DFT results

OH-terminated amorphous SiO2 (4.1 OH nm⁻²), reaction O-H* + SiH2(NEt2)2 → O-SiH(NEt2)2* + H2 (SiH2(NEt2)2 = bis(diethylamino)silane), supercell area 1.45 nm², p_gas = 10 Pa by transition-state theory on HSE06-D3(BJ)//r2SCAN+rVV10 (remark: r2SCAN+rVV10 missed its lab check on sticking probabilities; one patch of a glass that a learned potential made; the adsorbed and transition states count from slightly different forms of the surface; the slab has a lower form; with estimated vibrations) => log10 of the rate constant of the reaction from the adsorbed state in s⁻¹ (250 °C) -2.2